{"compound": "substrate-free Hf0.5Zr0.5O2 film with a thickness of 8 cation layers, cut parallel to the (101) plane of the polar Pca21 crystal", "system": "P ∥ c, alternating Hf/Zr planes, ε_biaxial = -3%, clean", "method": "r2SCAN on r2SCAN+rVV10 geometries", "remark": "not checked against measurements; includes the effect of the field from its faces' net charge; it may have no barrier to the lower form; only metastable", "slab excess energy over the equally strained bulk, divided by the combined area of both faces [J/m2]": 1.983, "total energy referenced to the zero-strain bulk monoclinic phase (space group P21/c) [meV per cation]": 681.1}